Simulation summary

Calculations on P on Si's site next to interstitial C in 4H-SiC in P63mc (4H polytype, charge 0, Cs symmetry, local vibrational mode: the 3rd highest of 4, mostly of atoms other than the defect's C and P, in a phonon gap) with DFT-r2SCAN yield a share of the mode's kinetic energy (on a Si 2.22 Å from the defect's C) of 0.05. With DFT-r2SCAN, we obtain for the In_Si–O_i center in diamond cubic silicon (charge 0, Cs symmetry, local vibrational mode: the highest of 2, an asymmetric Si-O-Si stretch) a share of the mode's kinetic energy (on the defect's O) of 0.79, a share of the mode's kinetic energy (on a Si 1.62 Å from the defect's O) of 0.12, a share of the mode's kinetic energy (on a Si 1.63 Å from the defect's O) of 0.09 and an angle of the motion from a ⟨111⟩ direction (for the defect's O) of 6 degrees. With DFT-r2SCAN, we obtain for the Ba_Hf–N_O center in monoclinic hafnium oxide (charge +2, at a 3-fold site of O, C1 symmetry, local vibrational mode: the 2nd highest of 2, an asymmetric O-N-O stretch) a share of the mode's kinetic energy (on the defect's N) of 0.50, a share of the mode's kinetic energy (on an O 1.39 Å from the defect's N) of 0.29 and a share of the mode's kinetic energy (on an O 1.34 Å from the defect's N) of 0.08. With DFT-r2SCAN, we obtain for the B_Si–K_i center in alpha-quartz silica in P3221 (charge 0, C1 symmetry, local vibrational mode: the highest of 2, in a phonon gap) (remark: the structure may be metastable in r2SCAN) a share of the mode's kinetic energy (on an O 1.51 Å from the defect's B, the higher in share of 2 such) of 0.04, a share of the mode's kinetic energy (on an O 1.51 Å from the defect's B, the lower in share of 2 such) of 0.03 and an angle of the motion from the c axis (for the defect's B) of 36 degrees.